DFT results

| Compound | Space group | System | Method | Remark | Result |
|---|---|---|---|---|---|
| substrate-free HfO$_{2}$ film with a thickness of 8 cation layers, cut parallel to the (011) plane of the polar Pca21 crystal | - | c as the polar axis, O exchanged for F on the negative surface and F⁻ adsorbed on the positive surface, 3 of each per 1×2 cell of area 74 Å² | r²SCAN+rVV10 | not checked against measurements; it may have no barrier to the lower form; only metastable | separation of cation layers 7 and 8 (layer 1 at the face with positive polarization charge) 1.670 Å |
| gaseous Ru(SiH2Cl)(CH3)CpCl(CO) | - | - | ωB97X-D3(BJ) | - | net dipole moment 5.40 D |
| (Mg, Sn) co-doped layered hexagonal AlN with 12.5% Mg and 12.5% Sn on the cation sites, layers held flat | - | zero external stress, random alloy modelled by one Al$_{36}$Mg$_{6}$Sn$_{6}$N$_{48}$ SQS | DFT (r2SCAN) | not checked against measurements | relative energy (wurtzite phase = 0) 223.9 meV per formula unit |
| (21-30)-plane 180° domain wall of wz-LiI | - | IDB*-type boundary kinked every 2½ cells, advancing by displacement of its kinks | DFT (r2SCAN) | not checked against measurements | domain wall energy density 26.4 mJ/m²; E$_{a}$ for one-step motion of the whole domain wall, per unit area 19.3 mJ/m²; ΔP (across the wall) 43.9 μC cm⁻² |
| single Ru adatom on the Mo(110) surface alloy with 25 at.% Sn in the outermost layer | - | - | transition-state theory on RPBE with r²SCAN+rVV10's prefactor | not checked against measurements; the added element's arrangement is assumed | per-path rate constant for hopping in the lowest-barrier direction at 25 °C 7.3e-08 s⁻¹; per-path rate constant for hopping in the lowest-barrier direction at 100 °C 0.00053 s⁻¹; per-path rate constant for hopping in the lowest-barrier direction at 250 °C 13 s⁻¹; per-path rate constant for hopping in the lowest-barrier direction at 400 °C 3600 s⁻¹ |
| clean (10-10)-oriented AlN surface | - | C atom (in C2H6N; bonded to 3 H and N; one of 2 alike) of the adsorbed product of the step SiMe3(NMe2) → SiMe3* + NMe2*, θ = 1.08 nm⁻² | r²SCAN+rVV10 | the product may have lower forms | C–H bond length 1.10 Å; C–N bond length 1.45 Å; height h above the top non-H atom of the adsorbate-free slab 2.5 Å |
| Zn-doped wurtzite AlN with 12.5% cation substitution and compensating N vacancies on 4.17% of N sites | - | zero external stress, random alloy modelled by one Al$_{42}$Zn$_{6}$N$_{46}$ SQS | DFT (LDA) | - | static k value perpendicular to the c-axis at fixed strain 8.29; static dielectric tensor component ε$_{33}$ at fixed strain 10.02 |
| elementary step COOH* + * → COH* + O* on Rh(111) | - | - | rev-vdW-DF2 | - | stretched O-C bond length in the TS geometry (bond breaking) 1.83 Å; abs(ν$_{imag}$) at the TS, rigid slab 546 cm^-1; net Bader charge on the adsorbate in the activated complex -0.65 e; ZPE correction to the forward barrier -0.09 eV |
| AlMe2Cl adsorbed on β-Si3N4(0001) with 6.0 F and 6.0 NH per nm² | - | 0.67 intact molecules per nm² | rev-vdW-DF2//r²SCAN+rVV10 | not checked against measurements; counts from the monomer, though the vapour can be largely dimers | adsorption energy (negative if bound) -0.75 eV |
| α-cristobalite SiO2(101) with 4.9 single silanols per nm² | - | reaction O-Zr(C5H5)(NMe2)2* + H2O → O-Zr(C5H5)(NMe2)(OH)* + HNMe2 (co-reactant's ligand exchange; following O-H* + ZrCp(NMe2)3 → O-Zr(C5H5)(NMe2)2* + HNMe2; the grafted Zr is bonded to one O of the surface), 1.63 nm² cell | RPBE//r²SCAN+rVV10 | not checked against measurements | adsorption energy prior to reaction, negative for binding -0.28 eV; energy of reaction between isolated reactants and isolated products -0.93 eV; product-complex energy relative to the separated reactants (products adsorbed, not yet desorbed) -0.30 eV; energy cost of desorbing the gaseous product from the surface -0.63 eV |
| the reaction Si2H6* → SiH3SiH2* + H* on Ru(0001) precovered with 1.9 acac per nm² | - | 1.59 nm² cell, acac: acetylacetonate | harmonic transition-state theory on rev-vdW-DF2 | this method missed its lab check on clean surfaces' barriers | log10 of the probability of reaction per impinging gas molecule at 300 °C, provided the layer does not block it 0.0 |
| a-InGaZnO$_{4}$ | - | O atom (bonded to 1 In, 1 Ga and 2 Zn; 2.92 Å from the defect) at interstitial H (charge -1; as a hydroxyl; nearest metals Zn at 2.4 Å, Zn at 2.4 Å, Zn at 2.5 Å, In at 2.7 Å and Ga at 2.8 Å) | HSE06 on r²SCAN geometries | such values missed their lab check; a learned potential made the glass; metals trap two of the electrons, and in HSE06 such forms are almost never as stable as charge +1; includes a lasting rearrangement of the glass | ¹⁷O C_Q 4.06 MHz |
| amorphous indium-zinc oxide (5:1 In:Zn) | - | In atom (bonded to 5 O at 2.07 to 2.23 Å), non-defective cell, melt-quench realization 2 | HSE06 on r²SCAN geometries | such values missed their lab check, which had only other elements; a learned potential made the glass | C_Q(¹¹⁵In) 152 MHz |
| initially bare Cu(100), after adsorbing 3.9 O per nm² | - | reaction O(g) → O(surface), 1.01 nm² cell | r²SCAN+rVV10 | this method missed its lab check | ΔE$_{r}$ averaged over coverage from 0 to this value -5.16 eV |
| Zr$_{2}$CuGe$_{4}$ | Cmcm | at the r2SCAN equilibrium geometry, lattice constants ordered c < a < b | LAK + Boltzmann transport with a constant relaxation time | the same calculation in r2SCAN missed its lab check on Hall coefficients for a constant mean free path; so anisotropic that a polycrystal's value can lie far from the mean | ordinary R$_{H}$ (B ∥ a, B → 0, 295 K) 10.4 ×10⁻¹⁰ m³/C; ordinary R$_{H}$ (B ∥ b, B → 0, 295 K) 0.083 ×10⁻¹⁰ m³/C; ordinary weak-field Hall coefficient at 295 K with the field along the c axis (negative for electron-like carriers) 11.0 ×10⁻¹⁰ m³/C; ordinary Hall effect (OHE) coefficient averaged over orientations at 295 K (weak field, negative for electrons) 7.15 ×10⁻¹⁰ m³/C |
| magnesium aluminate spinel | - | N dopant on an O site (N$_\text{O}$) | DD-RSH-CAM | - | d$_{min}$(N–O), q = +5 1.36 Å; off-center displacement of N (charge state +5) 1.73 Å; d$_{min}$(N–O), q = +4 1.33 Å; off-center displacement of N (charge state +4) 1.42 Å; d$_{min}$(N–O), q = +3 1.45 Å; off-center displacement of N (charge state +3) 1.25 Å |